Simulation summary

sapphire (alumina), vacant Al site, charge +2, spin 3/2, about C1 symmetry, nucleus: Al with 6 O at 1.82 to 2.00 Å, 3.49 Å from the atom with the most spin by r2SCAN on HSE06 geometries (remark: a lower, rearranged state exists; the state is in doubt; the sign means little, as η is near 1) -> quadrupole coupling eQVzz/h of ²⁷Al -2.96 MHz